Computed values

lanthanum scandium aluminum oxide (LaScAl₂O₆) in P2₁/c / PBEsol / directional harmonic mean hole mass ⟨1/mh*⟩⁻¹: 1.441 m₀